PET-OMat-S (machine-learned potential) predicts that a neutral Al self-interstitial in kalsilite (AlKO$_{4}$Si) in P6$_{3}$, hexagonal (42-atom supercell, elemental reference states) has a defect formation energy of 2.82 eV.